First-principles data

Cd4Te6O13Cl6 in P-1 | HSE06 | calculated least direct gap 4.73 eV
LaDyAl4 in F-43m | PBEsol | logarithmic mean energy of the phonons that couple 15.5 meV | London penetration depth without defects 76 nm | coherence length without defects 22 nm | spread of the superconducting gap over the Fermi surface 14 % | product of λ and the phonons' mean square energy 374 meV²